C₂H₄P₄ in Cc by PET-OMAD-S (machine-learned potential) (remark: doubtful: it includes the strain energy of another functional's geometry) => formation energy 0.14 eV/atom
HgMn₆S₇ in I-4m2 by MS1 (remark: doubtful: it includes the strain energy of another functional's geometry) => formation energy -0.75 eV/atom
palmierite-type Sr₃V₂O₈, -1.5% biaxial strain in the (0001) plane by CHGNet 0.3.0 (machine-learned potential) => energy relative to the unstrained cell 2.143 meV/atom, mean in-plane stress, positive in tension -1.542 GPa
PtPd₂Tl in P4/mmm, +1.6% biaxial strain in the (001) plane by MS2 => density of states within about 0.2 eV of the Fermi level 0.773 states/eV per atom, mean Fermi velocity 3.507 10⁵ m/s